DFT results

Calculations on a substitutional barium impurity at the strontium site in β-SrCN₂ [#166] (in the growth that favours it most) with r2SCAN with HSE06 band edges yield an E_form at the VBM (q = 0) of 0.29 eV.
Calculations on BaCu₃O₄ (111) [#65] (outermost layer O, subsurface Cu) with r2SCAN meta-GGA yield a magnetization integrated within the sphere around each topmost Cu atom of 0.46 Bohr magnetons.
With r2SCAN with HSE06 band edges, we obtain for C on O's site in W2O3(PO4)2 [Pnma] (site 4c at 0.33 0.25 0.52) an emission FWHM at 300 K for hole capture in charge state +1 of 0.85 eV.
Calculations on BaCoS₂ (010) [#2] (outermost layer S, subsurface Ba, from the bulk band edges) with r2SCAN meta-GGA yield an ionization potential (IP) of 3.8 eV.
Calculations on HgCdTeS (11-20) [#160] (outermost layer HgCdTeS, subsurface HgCdTeS) with r2SCAN+rVV10 yield a half the trace of the surface stress tensor (tensile positive) of 0.5 N/m.
Calculations on a substitutional cobalt impurity at the magnesium site in ordered Mg₀.₂₅Cd₀.₇₅Te [#215] (in the growth that favours it most) with r2SCAN+rVV10 with HSE06 band edges yield an energy of defect formation with the Fermi level at the gap centre of 0.49 eV.
Calculations on a substitutional titanium impurity at the hafnium site next to a substitutional scandium impurity at the hafnium site in ordered Hf₀.₅Zr₀.₅O₂ [#7] (an ordered alloy) with r2SCAN meta-GGA (remark: the host may rearrange around Sc_Hf–Ti_Hf(+1)) yield a binding energy Eb ((Sc_Hf-Ti_Hf) (q = +1) formed from Sc_Hf (q = 0) + Ti_Hf (q = +1), positive means attraction) of 0.05 eV.
With r2SCAN meta-GGA, we obtain for DyZnPO (0001) [#166] (outermost layer Zn, subsurface P) (remark: 4f levels left out) a half the trace of the surface stress tensor (tensile positive) of -0.1 N/m.
With r2SCAN with HSE06 band edges, we obtain for a substitutional bromine impurity at the selenium site in YAgSe₂ [#19] (site 4a at 0.23 0.59 0.73, in the growth that favours it most) an E_form at the VBM (q = +1) of -0.17 eV and an E_form at the VBM (q = 0) of 1.83 eV.
With r2SCAN on a learned potential's paths, we obtain for interstitial scandium diffusion in Sc₂S₃ [#70] (ion charge: 3, path: the easiest that leads in all three directions) an energy barrier for 3D migration of 2.17 eV.
Calculations on the (110) surface of CuNiCr2O8 [C2/m] (ending in O over Cr and 3 O, from the bulk band edges) with r2SCAN+U yield an ionization potential (IP) of 8.3 eV.
Calculations on the (100) surface of Cs3U2O6(PO4) [C2/c] (ending in O over Cs and, on the other side, ending in O over O, O and CsUP) with r2SCAN meta-GGA yield a mean surface energy γ of 0.47 J/m2, an offset of occupied surface levels above the VB edge of 0.48 eV and a mean direction-averaged surface stress (tensile positive) of 0.5 N/m.